1. ordered Hf0.25Zr0.5Ti0.25N (Cmmm, No. 65): HSE volume 11.2 Å³ per atom
2. In4NAs2P (P3m1, No. 156): GFN1-xTB (tight binding) volume 24.6 Å³ per atom
3. Al6GaAs7 (R3m, No. 160): GGA-PBEsol volume 22.8 Å³ per atom
4. ordered ZrGe0.5Si0.5O4 (C2/m, No. 12): r²SCAN+rVV10 formation energy -2.93 eV per atom
5. PdCuIn4 (I422): PET-OMat-S (machine-learned potential) shear modulus (Hill average) 13.08 GPa, Young's modulus (Hill average) 36.81 GPa, elastic constant C11 88.49 GPa, elastic constant C12 55.97 GPa, elastic constant C13 54.93 GPa, elastic constant C33 85.07 GPa
6. Hf3Sr2S8 (C2/m, No. 12), under 2 GPa: DD-r²SCANH computed smallest direct gap 3.136 eV
7. GaCuMg2S4 (I-42m, No. 121): PET-OMAD-S (machine-learned potential) bulk modulus 68 GPa
8. BiIn2Ni3 (P6/mmm, No. 191): HSE density of states within about 0.2 eV of the Fermi level 0.422 states/eV per atom
9. ordered TaW0.5Mo0.5C2 (Pmm2, No. 25): r²SCAN density 13.11 g/cm³, mean distance to the nearest neighbour 2.219 Å, lattice constant a 2.846 Å, lattice constant b 2.987 Å, lattice constant c 10.28 Å, mean distance from the C site to its 6 nearest neighbours 2.232 Å
10. MgCs2H4 (I4/mmm, No. 139), -0.8% axial strain in the [100] direction: SevenNet-l3i5+D3(BJ) (machine-learned potential) lowest optical phonon at the zone centre (negative if imaginary) -250.8 cm⁻¹
11. ordered TaGe0.5Si1.5 (C2, No. 5): HSE03+SOC computed band gap 0.00 eV [lab value: TaGe0.5Si1.5 (alloy): band gap 0 eV (metallic, no gap)]
12. YMn2Ga2 (I4/mmm): BEEF-vdW (remark: not the ground state) computed band gap 0.00 eV